DFT results

Q: What does r2SCAN+rVV10 give for InGeTe (R-3m)?
A: The G-modulus is 19 GPa and the Young's modulus E is 46 GPa.

Q: What does r²SCAN give for monoclinic ordered Zr0.2Ti0.8C (C2/m, no. 12)?
A: The bulk elastic modulus is 251 GPa.

Q: What does AMSET without the carriers' screening of phonons (r2SCAN's bands fitted to HSE06's, with spin-orbit coupling) give for tetragonal GaAg2BO4 (I-4, no. 82)?
A: The μ_e (AMSET, 600 K) is 22 cm2/V·s, the (S²σ)_max (n-type, T = 600 K, AMSET) is 2.3 μW/(cm K²), the Seebeck coefficient calculated with AMSET at 600 K and an electron concentration of 10¹⁹ cm⁻³ is -237 μV/K, the maximum figure of merit zT under electron doping at 600 K using an assumed lattice thermal conductivity is 0.12, the electron mobility μ_e at 600 K along the second-highest-mobility axis (AMSET) is 22 cm2/V·s and the Fröhlich scattering rate for electrons in the pristine material at 600 K is 214.2 per ps.

Task: estimate the derived from AMSET without the carriers' screening of phonons (r2SCAN's bands fitted to HSE06's, with spin-orbit coupling), and from the phonons' Boltzmann equation (r2SCAN+rVV10) result for tetragonal Ga2BiSe4 (P4/nnc, no. 126).
Answer: maximum n-type thermoelectric figure of merit at 900 K (κ_L scaled from 300 K) 0.097

Task: estimate the an independent-particle absorption spectrum (r2SCAN+rVV10, shifted to HSE06's gap) result for monoclinic ZnAg2SiS4 (Pc, no. 7) (gap: HSE06, wavelength: 589, thickness: 500).
Answer: computed absorption onset relative to the band gap 0.20 eV, refractive index n (λ = 589 nm) 2.49 and birefringence Δn at 589 nm 0.059

Q: What does Boltzmann equation in r2SCAN+rVV10 give for wurtzite lithium iodide?
A: The mean fractional phonon linewidth at room temperature from r²SCAN Boltzmann transport calculations is 4.61 %.

Task: estimate the Boltzmann equation in r2SCAN, with Cd's mass set to 24.3 result for Cd4BeTe5 (I-4) (temperature: 300, grain: 20, mass of: Cd, mass: 24.3).
Answer: directionally averaged κ_L at room temperature from the r2SCAN phonon BTE with one element's mass altered 7.08 W/(m K), r2SCAN Boltzmann-transport lattice thermal conductivity κ_l along the best-conducting direction at room temperature after mass substitution on one element 7.35 W/(m K), lowest directional κ_L at room temperature (r2SCAN, phonon BTE, mass of one element altered) 6.55 W/(m K), r2SCAN-BTE phonon thermal conductivity anisotropy factor (highest/lowest direction) at room temperature after changing the atomic mass of one element 1.12, r2SCAN BTE isotope-pure κ_ph at room temperature, averaged over directions, with one element assigned a different mass 7.26 W/(m K) and mean phonon Γ/ω at room temperature (r2SCAN BTE, atomic mass of one species altered) 1.12 %

Q: What does r2SCAN+DMFT at 600 K with a fixed double counting give for orthorhombic Fe7Ge4 (Cmcm, no. 63)?
A: The relative change in resistivity for a tenfold reduction in the assumed scattering rate is 4 %, the DMFT-calculated S²/ρ in the PM phase at 600 K is 1.4 μW/(cm K²) and the paramagnetic-state electron thermal conductivity at 600 K from dynamical mean-field theory is 9.6 W/(m K).